Computed values

According to r2SCAN+rVV10, PdSeBr in P4₂/mmc has a ΔH_f of -0.40 eV/atom.
According to r2SCAN+rVV10, GeAs₄S₄ in I4₁/a has a minimum optical phonon frequency at q = 0 of 36 cm⁻¹, a wavenumber of the highest vibrational mode at the Brillouin zone center with TO–LO splitting of 398 cm⁻¹ and a dielectric factor 1/ε∞ − 1/ε0 in the Fröhlich coupling of 0.0255.
According to r²SCAN, orthorhombic KCN in Pmmn has a volumetric mass density of 1.60 g/cm^3, a signed distance to the hull of all other phases (positive above) of 121 meV/atom and a cohesive energy of the solid of 4.79 eV/atom. Experiment gives KCN (cubic, Fm-3m) a density of 1.52 g/cm³ (298 K).
According to r²SCAN, SrZnF₄ in Cmc2₁ has a calculated bandgap of 5.14 eV.
At the GGA-PBEsol level, Li2CaPd2 in I4/mmm shows a magnetic moment of 0.00 μB per atom.
According to HSE, Li₅Al₃Si₂As₂ in I4̄m2 has a volume of 17.4 Å^3/atom.
According to r²SCAN, LaB₃C₃ in Amm2 has a volume of 11.8 Å^3/atom.
At the r2SCAN+rVV10 level, NaPdPCl6 in P-1 shows a volumetric mass density of 2.52 g/cm^3, a signed distance to the hull of all other phases (positive above) of 6 meV/atom and a cohesive energy of the solid of 3.00 eV/atom.
According to r²SCAN, Ag2BeSiO4 in C222 has a magnetic moment of 0.00 μB per atom.
At the r²SCAN level, K2Pb2O3 in I213 shows a high-frequency dielectric constant of 4.84.
According to r²SCAN, Ca₃P in Pnma has a magnetic moment of 0.25 μB per atom.
According to DD-r2SCANH with spin-orbit coupling, La2O2(CN2) in P-3m1 has a DD-r2SCANH minimum direct gap minus fundamental gap of 0.00 eV.
At the rev-vdW-DF2 level, In₃TaTe₄ in I4̄3m shows a volume of 34.7 Å^3/atom.
According to r²SCAN, LiBaSnGe in Cmcm has a calculated bandgap of 0.00 eV.
According to r2SCAN, from the Fermi surface, Zr₅Rh₃ in P6₃/mcm has a direction-averaged plasma frequency of 2.76 eV.
According to GGA-PBEsol, SrZn(CN2)2 in I-42d has a ΔH_f of -0.48 eV/atom.